Task: estimate the PET-MAD-S 1.6 (machine-learned potential) result for YRh<sub>2</sub>PdGa<sub>4</sub> intermetallic (R-3m).
Answer: bulk modulus 112 GPa

Q: What does PET-OMAD-S (machine-learned potential) give for TaNb<sub>5</sub>W intermetallic (Cm)?
A: The bulk modulus is 166 GPa.

Task: estimate the SevenNet-0 (machine-learned potential) result for Pt2Co3Rh5Ni6 (Fmm2).
Answer: bulk modulus 220 GPa

Q: What does MACE-MPA-0 (machine-learned potential) give for the iridium indium oxide IrInO<sub>4</sub> (I4<sub>1</sub>md)?
A: The bulk modulus is 181 GPa.

Q: What does PBEsol give for NiPt2AgCu4 (Pmm2)?
A: The bulk modulus is 192 GPa.

Task: estimate the PET-OMat-S (machine-learned potential) result for Zr<sub>2</sub>Sn intermetallic (I4/mcm).
Answer: bulk modulus 107 GPa

Q: What does PBEsol give for ZnLaSn intermetallic (I4/mmm) (remark: doubtful: it relaxed to a cell whose proportions differ from the given one's by over 8%)?
A: The bulk modulus is 62 GPa.

Task: estimate the PET-MAD-S 1.6 (machine-learned potential) result for the palladium platinum germanide Pd<sub>2</sub>PtGe<sub>2</sub> (Cmc2<sub>1</sub>).
Answer: bulk modulus 140 GPa

Task: estimate the rVV10 result for Hf<sub>2</sub>Pt<sub>2</sub>S<sub>3</sub>Se<sub>5</sub> (Cm).
Answer: bulk modulus 41 GPa

Q: What does PET-MAD-S 1.6 (machine-learned potential) give for HfMo<sub>2</sub>Ga<sub>2</sub> intermetallic (P4/mbm)?
A: The bulk modulus is 165 GPa.

Task: estimate the PBEsol result for Ba3Sr3BiSb2Cl3 (Cm).
Answer: bulk modulus 22 GPa

Task: estimate the PBEsol result for the cesium indium vanadium chloride CsInVCl<sub>6</sub> (P312) (remark: not the ground state).
Answer: bulk modulus 18 GPa